Q: What does rev-vdW-DF2//r2SCAN+rVV10 give for the removal of one surface atom as AlCl(g) on initially bare Al(111), after adsorbing 3.6 Cl per nm² (0.83 nm² cell) (remark: not checked against measurements; a rebuilt layer, which a real surface needn't reach; an upper bound)?
A: The lowest-energy removal cost among the sites examined, any ligands taken off the surface is 1.75 eV.

Task: estimate the RPBE//r2SCAN+rVV10 result for the removal of one surface atom as AlCl3(g) on structurally rearranged OH-functionalized amorphous Al2O3 that has adsorbed 7.2 HCl molecules per square nanometer (1.11 nm² cell) (remark: not checked against measurements; a rebuilt layer, which a real surface needn't reach; an upper bound; one patch of a glass that a learned potential made).
Answer: lowest-energy removal cost among the sites examined, any ligands taken off the surface 0.90 eV

Q: What does r2SCAN+rVV10 give for the removal of one surface atom as ZnCl2(g) on hydroxylated wurtzite ZnO(0001) with 5.6 bridging OH per nm², after adsorbing 1.8 HCl per nm² (1.08 nm² cell) (remark: not checked against measurements; a rebuilt layer, which a real surface needn't reach; an upper bound; the polar slab has an unscreened field)?
A: The lowest-energy removal cost among the sites examined, any ligands taken off the surface is 5.11 eV.

Q: What does rev-vdW-DF2//r2SCAN+rVV10 give for the removal of one surface atom as WCl5(g) on initially unpassivated tungsten (110) surface with chlorine adsorbed to an areal density of 7.1 atoms/nm² (0.85 nm² cell) (remark: not checked against measurements; an upper bound)?
A: The lowest-energy removal cost among the sites examined, any ligands taken off the surface is 10.18 eV.

Task: estimate the r2SCAN+rVV10 result for the removal of one surface atom as NH3(g) on initially bare GaN(10-10), after adsorbing 6.1 HF per nm² (0.99 nm² cell) (remark: not checked against measurements; an upper bound).
Answer: lowest-energy removal cost among the sites examined, any ligands taken off the surface 5.77 eV

Task: estimate the HSE06//r2SCAN+rVV10 result for the removal of one surface atom as SiCl4(g) on H-terminated Si(111) (one H per top Si atom) with 7.8 H per nm² replaced by Cl (1.15 nm² cell) (remark: not checked against measurements; an upper bound).
Answer: lowest-energy removal cost among the sites examined, any ligands taken off the surface 5.98 eV

Task: estimate the RPBE//r2SCAN+rVV10 result for the removal of one surface atom as SiF4(g) on (100)-(2×1) Si0.5Ge0.5 with a single H on each dimer atom, having adsorbed 4.9 HF per nm² (1.23 nm² cell) (remark: not checked against measurements; a rebuilt layer, which a real surface needn't reach; an upper bound; one random arrangement of the alloy).
Answer: lowest-energy removal cost among the sites examined, any ligands taken off the surface 1.73 eV

Task: estimate the rev-vdW-DF2//r2SCAN+rVV10 result for the removal of one surface atom as SnCl4(g) on initially clean rutile SnO2(110) with 4.7 adsorbed HCl molecules per nm² (1.29 nm² cell) (remark: not checked against measurements; an upper bound; sensitive to the slab's thickness).
Answer: lowest-energy removal cost among the sites examined, any ligands taken off the surface 5.27 eV

Q: What does r2SCAN+rVV10 give for the removal of one surface atom as Ir(g) on initially unpassivated iridium (111) surface with nitrogen adsorbed to an areal density of 11.8 atoms/nm² (0.76 nm² cell) (remark: not checked against measurements; an upper bound)?
A: The lowest-energy removal cost among the sites examined, any ligands taken off the surface is 8.58 eV.

Q: What does rev-vdW-DF2//r2SCAN+rVV10 give for the removal of one surface atom as H2O(g) on α-cristobalite SiO2(101) with 4.9 single silanols per nm², after adsorbing 0.6 HCl per nm² (1.63 nm² cell) (remark: not checked against measurements; an upper bound)?
A: The lowest-energy removal cost among the sites examined, any ligands taken off the surface is 0.62 eV.

Task: estimate the RPBE//r2SCAN+rVV10 result for the removal of one surface atom as CuO(g) on initially unpassivated copper (100) surface with oxygen adsorbed to an areal density of 23.7 atoms/nm² (1.01 nm² cell) (remark: not checked against measurements; a rebuilt layer, which a real surface needn't reach; an upper bound; its electronic state is in doubt; r2SCAN+rVV10's magnetism here may be an artefact).
Answer: lowest-energy removal cost among the sites examined, any ligands taken off the surface 4.52 eV

Task: estimate the rev-vdW-DF2//r2SCAN+rVV10 result for the removal of one surface atom as GaBr3(g) on rearranged form of bare β-Ga2O3(010), after adsorbing 5.1 HBr per nm² (1.37 nm² cell) (remark: not checked against measurements; a rebuilt layer, which a real surface needn't reach; an upper bound).
Answer: lowest-energy removal cost among the sites examined, any ligands taken off the surface 3.60 eV

Q: What does HSE06//r2SCAN+rVV10 give for the removal of one surface atom as H2O(g) on initially clean m-HfO2(001) with 11.4 HBr/nm² adsorbed (rearranged structure) (1.05 nm² cell) (remark: not checked against measurements; a rebuilt layer, which a real surface needn't reach; an upper bound)?
A: The lowest-energy removal cost among the sites examined, any ligands taken off the surface is 1.48 eV.

Q: What does rev-vdW-DF2//r2SCAN+rVV10 give for the removal of one surface atom as MoOF4(g) on Mo(110), with half a layer of O in threefold hollows (2×1), after adsorbing 14.3 F per nm² (1.12 nm² cell) (remark: not checked against measurements; a rebuilt layer, which a real surface needn't reach; an upper bound)?
A: The lowest-energy removal cost among the sites examined, any ligands taken off the surface is 2.95 eV.

Q: What does rev-vdW-DF2//r2SCAN+rVV10 give for the removal of one surface atom as NH3(g) on NH2/NH-terminated a-Si3N4 with 1.7 HCl/nm² adsorbed (rearranged structure) (1.16 nm² cell) (remark: not checked against measurements; a rebuilt layer, which a real surface needn't reach; an upper bound; one patch of a glass that a learned potential made)?
A: The lowest-energy removal cost among the sites examined, any ligands taken off the surface is 2.56 eV.

Task: estimate the HSE06//r2SCAN+rVV10 result for the removal of one surface atom as InF3(g) on structurally rearranged OH-functionalized amorphous InGaZnO4 that has adsorbed 6.9 HF molecules per square nanometer (1.16 nm² cell) (remark: not checked against measurements; a rebuilt layer, which a real surface needn't reach; an upper bound; one patch of a glass that a learned potential made).
Answer: lowest-energy removal cost among the sites examined, any ligands taken off the surface 4.50 eV